Simulation summary

DFT-LDA predicts that Mg$_{4}$Zn$_{3}$O$_{7}$ (magnesium zinc oxide) [R$\bar{3}$m] (-3% biaxial strain in the (0001) plane) has a hole effective mass m$_{h}$* harmonically averaged over directions of 1.126 mₑ. GGA-PBEsol gives InAl$_{3}$P$_{4}$S$_{12}$Se$_{4}$ [P1] (on the lattice of Al3GaP4S12Se4) a hole effective mass m$_{h}$* harmonically averaged over directions of 0.757 mₑ and a median ħω of optical transitions of 5.393 eV. optB88-vdW predicts that tetragonal barium tungsten oxide (+6.75% shear strain between [001] and [110]) (remark: doubtful) has a hole effective mass m$_{h}$* harmonically averaged over directions of 3.166 mₑ. r²SCAN predicts that PbZrO3 [R-3] (+1.5% uniaxial strain along [0001], other dimensions held) has a hole effective mass m$_{h}$* harmonically averaged over directions of 0.807 mₑ, a strain energy E$_{s}$ of -0.051 meV/atom and a uniaxial stress (tension positive) of 0.217 GPa. r²SCAN gives MgTiN2 [Pnma] a hole effective mass m$_{h}$* harmonically averaged over directions of 0.389 mₑ. r²SCAN gives Ca$_{2}$HfS$_{4}$ (calcium hafnium sulfide) [Pbam] (on the lattice of Sr2HfS4) a hole effective mass m$_{h}$* harmonically averaged over directions of 0.739 mₑ. mTASK gives potassium ytterbium selenide [P6$_{3}$/mmc] (remark: 4f levels left out) a hole effective mass m$_{h}$* harmonically averaged over directions of 0.601 mₑ. r2SCAN+D3(BJ) gives PbH$_{3}$F [Pnma] a hole effective mass m$_{h}$* harmonically averaged over directions of 1.260 mₑ.